First-principles data

- the reaction chd* → cyclo[CH2CHCHCHCHCH]* + H* on Ru(0001) precovered with 1.9 (EtCp) per nm², 1.59 nm² cell, chd: 1,3-cyclohexadiene: harmonic transition-state theory on RPBE//rev-vdW-DF2 (remark: may be too fast, as any rise to the separated fragments isn't counted) log10 of the forward rate coefficient in s⁻¹ at 200 °C 7.7, log10 of the forward rate coefficient in s⁻¹ at 300 °C 8.6, log10 of the forward rate coefficient in s⁻¹ at 400 °C 9.2